First-principles data

Within HSE03, PdNi2AgSn2 (space group Cmmm) is found to have a V/N of 17.9 Å³/atom. TiPdGe (space group P-62m) was studied in LDA (remark: doubtful: it includes the strain energy of another functional's geometry), where its formation enthalpy equals -0.75 eV/atom. Within HSE, Si3P4 (space group P31c) is found to have a calculated E_gap of 1.44 eV. Within r²SCAN, Mg2ZnO3 (space group Cc) (+2.4% biaxial strain in the (001) plane) is found to have a V/N of 12.2 Å³/atom. Within LDA, Sc2SnS4 (space group C2/m) is found to have a formation enthalpy of -1.59 eV/atom. ordered GeAs0.25P0.75 (space group I4mm) (at 9 GPa) was studied in MACE-MPA-0 (machine-learned potential), where its V/N equals 17.6 Å³/atom. Within PET-MAD-S 1.6 (machine-learned potential), HfZrRu2Sb2 (space group P-4m2) is found to have a max. Γ phonon freq. (computed cell) of 181.8 1/cm and an energy relative to the composition-weighted average of HfRuSb and ZrRuSb in their F-43m forms of 1.511 meV per atom. Within HSE, ordered Ba0.5Ca0.5As (space group P-6m2) (+2% uniaxial strain along [1-100], other dimensions held) is found to have a calculated E_gap of 0.54 eV. AlO (space group Imm2) was studied in PET-OMAD-S (machine-learned potential), where its V/N equals 14.7 Å³/atom. Ba2ZrTiN4 (space group P4mm) (+2.4% biaxial strain in the (001) plane, other dimensions held) was studied in HSE, where its lowest q = 0 optical phonon frequency ν_opt (minus sign if imaginary) equals 71.33 1/cm. WSi3C4 (space group Amm2) was studied in HSE, where its Debye temperature (elastic) equals 691.3 K. Within AM05, LiLaPtSn (space group F-43m) is found to have a V/N of 20.3 Å³/atom. Within r²SCAN, Ta2GaC (space group R3m) is found to have an in-plane ρλ product of 9.705 10⁻¹⁶ Ω m² and an out-of-plane (c-axis) ρλ product of 43.43 10⁻¹⁶ Ω m². Within r2SCAN+rVV10, MoVS4 (space group P-6m2) is found to have a magnetization M of 0.16 Bohr magnetons per atom. silver dithionate (space group P2_1/m) was studied in GGA-PBEsol, where its formation enthalpy equals -0.57 eV/atom. Within DD-r2SCANH, Ba2AuO2F (space group R-3m) (on the lattice of Ba2AgO2F) is found to have a calculated E_gap of 4.80 eV. HfZrNi4B4 (space group Cmmm) was studied in LDA (remark: doubtful: it includes the strain energy of another functional's geometry), where its energy relative to the composition-weighted average of HfNi2B2 and ZrNi2B2 in their I4/mmm forms equals 0.626 meV per atom. PtCu (space group P4/mmm) was studied in HSE, where its calculated E_gap equals 0.00 eV. CaAuZn2Si (space group I4mm) was studied in r²SCAN (remark: without LO-TO splitting), where its highest optical phonon frequency at Γ equals 336 1/cm. Within r²SCAN, In3Ga2N4As (space group R3m) (+1.5% uniaxial strain along [0001]) is found to have a lowest q = 0 optical phonon frequency ν_opt (minus sign if imaginary) of 45.59 1/cm. Within PET-OMat-S (machine-learned potential), Rb2K2SrCa3Sb4 (space group Fmm2) is found to have a transverse elastic wave velocity in the polycrystal of 1.638 km/s and a Debye temperature (elastic) of 156.6 K. Within vdW-DF, MgSc2N (space group R-3m) is found to have a formation enthalpy of -1.11 eV/atom. Within r²SCAN, Ti3Ir2ZnGa2Al (space group Amm2) is found to have a ρ of 9.322 g cm⁻³, a mean nearest-neighbour distance of 2.614 Å, a unit-cell edge length a of 2.964 Å, a b of 12.58 Å, a cell parameter along the c axis of 7.258 Å and a ⟨d_NN⟩ (Zn site, 11-fold coordination) of 2.693 Å. Within HSE, TlInCd2F4Cl2 (space group I4mm) (at 2 GPa) is found to have a calculated minimum direct energy gap of 3.321 eV. Within HSE, Ag2CuSnS4 (space group Fmm2) is found to have a V/N of 22.3 Å³/atom. Within r2SCAN+D3(BJ), Li2HfBr6 (space group P-31m) is found to have a lowest q = 0 optical phonon frequency ν_opt (minus sign if imaginary) of 64.02 1/cm. Zr3NbSi4 (space group Pm) was studied in GGA-PBEsol, where its V/N equals 16.7 Å³/atom. Within r²SCAN, TiNiCuAl (space group P-6m2) is found to have a V/N of 13.4 Å³/atom. Within BEEF-vdW, PtN2O2 (space group R-3m) (+3% biaxial strain in the (0001) plane) is found to have a calculated minimum direct energy gap of 1.814 eV. Within r2SCAN+SOC, GaAl5Sb3As3 (space group P3m1) is found to have a formation enthalpy of -0.37 eV/atom. TaNi5 (space group Cmmm) (-2.25% biaxial strain in the (001) plane) was studied in GGA-PBEsol, where its lowest q = 0 optical phonon frequency ν_opt (minus sign if imaginary) equals 149.4 1/cm. Within rVV10+SOC, MoPt2Se4Te2 (space group C2/m) is found to have a density of states N(E) averaged over approximately E_F ± 0.2 eV of 0.379 states/eV per atom, a maximum spin magnetic moment on a single atom of 1.897 Bohr magnetons and a max. abs. orbital moment on a single atom of 0.039 Bohr magnetons.